{"formula": "isolated Ag_ad on H:Si(100)-(2×1) (one Si–H bond per dimer atom)", "xc": "transition-state theory on PBEsol with r2SCAN+rVV10's prefactor", "remark": "the same calculation in r2SCAN+rVV10 missed its lab check on barriers; it lies within the top layers, so is no ordinary adatom", "rate per path of hopping in the easiest direction (25 °C) [s⁻¹]": 4.8e+07, "rate per path of hopping in the easiest direction (100 °C) [s⁻¹]": 3.5e+08, "rate per path of hopping in the easiest direction (250 °C) [s⁻¹]": 3.4e+09, "rate per path of hopping in the easiest direction (400 °C) [s⁻¹]": 1.2e+10}
{"formula": "one Cu adatom on the Ru(0001) surface biaxially compressed by 3%", "xc": "transition-state theory on r2SCAN+rVV10", "remark": "not checked against measurements; only a scale, as the barrier is under 3 kT", "rate per path of hopping in the easiest direction (250 °C) [s⁻¹]": 1.8e+11, "rate per path of hopping in the easiest direction (400 °C) [s⁻¹]": 3e+11}
{"formula": "single Mo adatom on Pt-substituted Cu(111) (Pt in 1/4 of the top layer)", "xc": "transition-state theory on r2SCAN+rVV10", "remark": "not checked against measurements; the added element's arrangement is assumed; only a scale, as the barrier is under 3 kT", "rate per path of hopping in the easiest direction (400 °C) [s⁻¹]": 8.6e+10}
{"formula": "individual Cu adatom on a bare (100)-oriented cubic TaN substrate with structural distortion", "xc": "transition-state theory on r2SCAN+rVV10 with rev-vdW-DF2's prefactor", "remark": "this method missed its lab check on barriers; the slab's magnetism may be an artefact; a soft, vacancy-free slab, unlike the real crystal; only a scale, as the barrier is under 3 kT", "rate per path of hopping in the easiest direction (25 °C) [s⁻¹]": 2.2e+11, "rate per path of hopping in the easiest direction (100 °C) [s⁻¹]": 3.2e+11, "rate per path of hopping in the easiest direction (250 °C) [s⁻¹]": 4.9e+11, "rate per path of hopping in the easiest direction (400 °C) [s⁻¹]": 6.2e+11}
{"formula": "single Co adatom on W(1 ML, pseudomorphic)/Ta(110)", "xc": "transition-state theory on r2SCAN+rVV10", "remark": "not checked against measurements; the added element's arrangement is assumed", "rate per path of hopping in the easiest direction (25 °C) [s⁻¹]": 460, "rate per path of hopping in the easiest direction (100 °C) [s⁻¹]": 38000, "rate per path of hopping in the easiest direction (250 °C) [s⁻¹]": 5.9e+06, "rate per path of hopping in the easiest direction (400 °C) [s⁻¹]": 9.7e+07}
{"formula": "isolated Ti adatom on Mo(100)", "xc": "transition-state theory on r2SCAN+rVV10 with PBEsol's prefactor", "remark": "this method missed its lab check on barriers; the slab's magnetism may be an artefact", "rate per path of hopping in the easiest direction (25 °C) [s⁻¹]": 2.3, "rate per path of hopping in the easiest direction (100 °C) [s⁻¹]": 700, "rate per path of hopping in the easiest direction (250 °C) [s⁻¹]": 460000, "rate per path of hopping in the easiest direction (400 °C) [s⁻¹]": 1.7e+07}
{"formula": "single Cu adatom on Ag-substituted W(110) (Ag in 1/4 of the top layer)", "xc": "transition-state theory on RPBE with r2SCAN+rVV10's prefactor", "remark": "not checked against measurements; the added element's arrangement is assumed", "rate per path of hopping in the easiest direction (25 °C) [s⁻¹]": 71, "rate per path of hopping in the easiest direction (100 °C) [s⁻¹]": 9100, "rate per path of hopping in the easiest direction (250 °C) [s⁻¹]": 2.3e+06, "rate per path of hopping in the easiest direction (400 °C) [s⁻¹]": 4.9e+07}
{"formula": "single Pt self-adatom on Pt(111) under 1.5% biaxial compression", "xc": "transition-state theory on RPBE with r2SCAN+rVV10's prefactor", "remark": "not checked against measurements", "rate per path of hopping in the easiest direction (25 °C) [s⁻¹]": 2.4e+07, "rate per path of hopping in the easiest direction (100 °C) [s⁻¹]": 2.4e+08, "rate per path of hopping in the easiest direction (250 °C) [s⁻¹]": 3.2e+09, "rate per path of hopping in the easiest direction (400 °C) [s⁻¹]": 1.4e+10}